| Compound | Case | Functional | Remark | Shortest adsorbate–surface O–Ti distance [angstrom] | Largest change in O–O bond distance upon adsorption [angstrom] |
|---|---|---|---|---|---|
| O3 on the pristine TiO2-terminated (001) surface of tetragonal SrTiO3 | 0.83 intact molecules per nm² | r2SCAN+rVV10 | the gap nearly closes, so it's sensitive to the cell and method; the real surface's reconstruction is left out | 2.07 | 0.089 |